DFT results

When polar orthorhombic (Pca21) Hf0.5Zr0.5O2 with Ta on 3.12% of the cation sites and N on 1.56% of the anion sites (stress-free, one quasi-random Zr16Hf15TaO63N cell, uniform polarization reversal with the polar and spacer layers swapping roles) is calculated with HSE06 on r2SCAN+rVV10 geometries (remark: another path to the same state is lower), the calculated energy band gap (at the transition state) is 5.35 eV.

We ran rev-vdW-DF2 with spin-orbit coupling on a vdW heterojunction of 1L HfS2 on 1L ZrS2 with antiparallel AbC-AcB stacking order (sites lettered from the bottom, anions in capitals, strained to a common lattice) (remark: not checked against measurements) and found that its calculated energy band gap is 0.98 eV.

When monoclinic (P21/c) ZrO2 with Y on 6.25% of the cation sites, Ti on 3.12% of the cation sites and compensating vacancies on 1.56% of the O sites (stress-free, one quasi-random Zr29Y2TiO63 cell) is calculated with HSE06 on r2SCAN+rVV10 geometries (remark: not checked against measurements), the calculated energy band gap (counting any defect levels) is 4.37 eV.

When Dy-doped, O-deficient tetragonal Hf0.5Zr0.5O2 (P42/nmc) with Dy on 18.8% of cation sites and compensating vacancies on 4.69% of O sites (stress-free, one quasi-random Hf13Zr13Dy6O61 cell) is calculated with r2SCAN+rVV10 (remark: not checked against measurements; the tetragonal cell is distorted, and is tetragonal only on average; nearer to cubic than to tetragonal; 4f levels left out), the calculated energy band gap (counting any defect levels) is 4.40 eV.

When polar orthorhombic Hf0.5Zr0.5O2 with Ti substituting for 12.5% of the cations (stress-free, one quasi-random Hf14Zr14Ti4O64 cell, uniform polarization reversal through the tetragonal structure) is calculated with HSE06 on r2SCAN+rVV10 geometries (remark: the tetragonal structure is distorted), the calculated energy band gap (at the transition state) is 4.67 eV.

When layered hexagonal (held flat) AlN with Ga on 83.3% of the cation sites (stress-free, one quasi-random Ga40Al8N48 cell) is calculated with HSE06 on r2SCAN+rVV10 geometries (remark: this method missed its lab check), the calculated energy band gap (counting any defect levels) is 3.01 eV.

When rutile TiO2 with 1 Al for Ti and 1 P for Ti in 16 formula units (lowest arrangement found, stress-free, space group P1) is calculated with DD-PBE0 on r2SCAN+rVV10 geometries (remark: not checked against measurements; the rutile cell can't hold a distortion that may lower it), the calculated energy band gap is 3.33 eV.

When polar orthorhombic (Pca21) ZrO2 with Si on 6.25% of the cation sites ((001) film at -2% biaxial strain, one quasi-random Zr30Si2O64 cell, uniform polarization reversal through the tetragonal structure) is calculated with HSE06 on r2SCAN+rVV10 geometries, the calculated energy band gap (at the transition state) is 5.55 eV.

When m-phase ZrO2 (P21/c) with a silicon content of 12.5% of all cations (stress-free, one quasi-random Zr28Si4O64 cell) is calculated with hybrid DFT (HSE06) (remark: not checked against measurements; the monoclinic phase is strongly distorted; a more distorted form of the stress-free monoclinic phase is lower), the calculated energy band gap (counting any defect levels) is 5.49 eV.

When Mn:Hf0.5Zr0.5O2 in the antipolar Pbca phase, 3.12 cation% Mn, with compensating V_O on 1.56% of O sites (stress-free, one quasi-random Zr16Hf15MnO63 cell) is calculated with DFT (r2SCAN) (remark: not checked against measurements), the calculated energy band gap (counting any defect levels) is 2.47 eV.

When TiO2 in its anatase form ((001) film at -0.5% biaxial strain, space group I41/amd) is calculated with HSE06 on r2SCAN+rVV10 geometries (remark: not checked against measurements), the calculated energy band gap is 3.74 eV.

We ran HSE06 on r2SCAN+rVV10 geometries on polar orthorhombic (Pca21) Hf0.5Zr0.5O2 with In on 12.5% of the cation sites and compensating vacancies on 3.12% of the O sites (stress-free, one quasi-random Hf14Zr14In4O62 cell, uniform polarization reversal through the tetragonal structure) (remark: the tetragonal structure is distorted) and found that its calculated energy band gap (at the transition state) is 4.96 eV.

We ran hybrid DFT (HSE06) on Ni-doped, O-deficient tetragonal ZrO2 (P42/nmc) with Ni on 3.12% of cation sites and compensating vacancies on 1.56% of O sites (stress-free, one quasi-random Zr31NiO63 cell) (remark: not checked against measurements) and found that its calculated energy band gap (counting any defect levels) is 4.97 eV.

We ran DFT (PBEsol) on antipolar orthorhombic (Pbca) HfO2 (clamped to the polar phase's (101) plane at +2% biaxial strain, in its own lowest orientation) (remark: not checked against measurements) and found that its calculated energy band gap is 4.16 eV.

When Mg-doped wurtzite ZnO with Mg on 16.7% of cation sites (stress-free, one quasi-random Zn40Mg8O48 cell) is calculated with HSE06 on r2SCAN+rVV10 geometries (remark: this method missed its lab check), the calculated energy band gap (counting any defect levels) is 2.96 eV.

We ran r2SCAN+rVV10 on gadolinium and scandium co-doped monoclinic HfO2 (P21/c) on 3.12% and 3.12% of cation sites respectively, with 1.56% of O sites vacant for charge compensation (stress-free, one quasi-random Hf30GdScO63 cell) (remark: not checked against measurements; 4f levels left out) and found that its calculated energy band gap (counting any defect levels) is 4.08 eV.

We ran HSE06 on r2SCAN+rVV10 geometries on Sr-doped polar orthorhombic Hf0.5Zr0.5O2 (Pca2₁) with Sr on 3.12% of cation sites and charge-compensating vacancies on 1.56% of O sites ((001) film at 0% biaxial strain, one quasi-random Zr16Hf15SrO63 cell) (remark: not checked against measurements) and found that its calculated energy band gap (counting any defect levels) is 5.17 eV.

When Ti-doped Pbcn Hf0.5Zr0.5O2 (6.25 cat.% Ti) (clamped to the polar phase's (001) plane at -1% biaxial strain, in its own lowest orientation, one quasi-random Hf15Zr15Ti2O64 cell) is calculated with DFT (r2SCAN) (remark: not checked against measurements), the calculated energy band gap (counting any defect levels) is 3.90 eV.

We ran HSE06 on r2SCAN+rVV10 geometries on polar orthorhombic (Pca21) Hf0.5Zr0.5O2 with Ge on 9.38% of the cation sites (stress-free, one quasi-random Zr15Hf14Ge3O64 cell, uniform polarization reversal through the tetragonal structure) and found that its calculated energy band gap (at the transition state) is 5.75 eV.

We ran DFT (PBEsol) on boron- and gadolinium-codoped wurtzite AlN, with 4.17% and 4.17% of cation sites occupied, respectively (stress-free, one quasi-random Al44B2Gd2N48 cell) (remark: the same calculation in HSE06 missed its lab check; 4f levels left out) and found that its calculated energy band gap (counting any defect levels) is 3.80 eV.

We ran HSE06 on r2SCAN+rVV10 geometries on rock salt Al0.67Sc0.33N with compensating vacancies on 4.17% of the cation sites and compensating vacancies on 4.17% of the N sites (stress-free, one quasi-random Al30Sc16N46 cell) (remark: this method missed its lab check) and found that its calculated energy band gap (counting any defect levels) is 2.48 eV.

When O-deficient, N-doped monoclinic ZrO2 (P21/c), 3.12% of anion sites holding N and 1.56% of O sites empty for charge neutrality (stress-free, Zr32O61N2 cell) is calculated with DFT (r2SCAN) (remark: not checked against measurements), the calculated energy band gap (counting any defect levels) is 3.88 eV.

When polar orthorhombic (Pca21) Hf0.5Zr0.5O2 with Gd on 6.25% of the cation sites and compensating vacancies on 1.56% of the O sites ((111) film at 0% biaxial strain, one quasi-random Hf15Zr15Gd2O63 cell, uniform polarization reversal through the tetragonal structure) is calculated with HSE06 on r2SCAN+rVV10 geometries (remark: 4f levels left out), the calculated energy band gap (at the transition state) is 5.24 eV.

When polar orthorhombic (Pca21) ZrO2 with Ca on 3.12% of the cation sites and compensating vacancies on 1.56% of the O sites ((001) film at -2% biaxial strain, one quasi-random Zr31CaO63 cell, lowest unconstrained path found for polarization reversal in 32 formula units) is calculated with HSE06 on r2SCAN+rVV10 geometries, the calculated energy band gap (at the transition state) is 5.49 eV.

When the 8-formula-unit brookite TiO2 cell containing 2 Bi in place of Ti and 1 vacant O site (lowest arrangement found, stress-free, space group P1) is calculated with HSE06 on r2SCAN+rVV10 geometries (remark: not checked against measurements; the brookite cell is partly reconstructed; the brookite cell's phonons weren't tested), the calculated energy band gap is 3.64 eV.

We ran r2SCAN+rVV10 on wurtzite AlN with Mg on 4.17% of the cation sites and Si on 4.17% of the cation sites (stress-free, one quasi-random Al44Mg2Si2N48 cell) (remark: the same calculation in HSE06 missed its lab check) and found that its calculated energy band gap (counting any defect levels) is 4.62 eV.

When a 4-layer stack of BN in Ab Ca Ab Ba stacking (sites lettered from the bottom, anions in capitals) is calculated with DFT (LDA) (remark: not checked against measurements), the calculated energy band gap is 4.09 eV.

When vacancy-compensated Sr-doped HfO2 (monoclinic, P21/c) with 6.25% Sr on cation sites and 3.12% vacancies on O sites (clamped to the polar phase's (001) plane at -2% biaxial strain, in its own lowest orientation, one quasi-random Hf30Sr2O62 cell) is calculated with HSE06 on r2SCAN+rVV10 geometries (remark: not checked against measurements), the calculated energy band gap (counting any defect levels) is 5.21 eV.

We ran HSE06 on r2SCAN+rVV10 geometries on polar orthorhombic (Pca21) HfO2 with Y on 6.25% of the cation sites, Ti on 3.12% of the cation sites and compensating vacancies on 1.56% of the O sites (stress-free, one quasi-random Hf29Y2TiO63 cell, lowest unconstrained path found for polarization reversal in 32 formula units) and found that its calculated energy band gap (at the transition state) is 4.86 eV.

When monoclinic (P21/c) ZrO2 (clamped to the polar phase's (011) plane at -2% biaxial strain, in its own lowest orientation) is calculated with r2SCAN+rVV10 (remark: not checked against measurements), the calculated energy band gap is 4.44 eV.

We ran hybrid DFT (HSE06) on polar orthorhombic (space group No. 29) Hf0.5Zr0.5O2 co-substituted with Ga (6.25% of cation sites) and Sc (6.25% of cation sites) plus compensating O-site vacancies (3.12% of O sites) (stress-free, one quasi-random Hf14Zr14Ga2Sc2O62 cell) (remark: not checked against measurements; the polar phase is strongly distorted; a more distorted form of the stress-free polar phase is lower) and found that its calculated energy band gap (counting any defect levels) is 5.40 eV.

When Sc-doped wurtzite GaN with Sc on 8.33% of cation sites ((0001) film at -2% biaxial strain, one quasi-random Ga44Sc4N48 cell) is calculated with HSE06 on r2SCAN+rVV10 geometries (remark: this method missed its lab check), the calculated energy band gap (counting any defect levels) is 3.54 eV.